{"formula": "cubic Ti4ON3", "sg": "Pm-3m, no. 221", "xc": "DFT (r2SCAN)", "imaginary dielectric function ε_2 (interband only) at 0.5 eV": 70, "imaginary dielectric function ε_2 (interband only) at 0.75 eV": 16, "imaginary dielectric function ε_2 (interband only) at 1 eV": 8.5, "imaginary dielectric function ε_2 (interband only) at 1.25 eV": 6.5, "imaginary dielectric function ε_2 (interband only) at 1.5 eV": 4.5, "imaginary dielectric function ε_2 (interband only) at 2 eV": 2.7}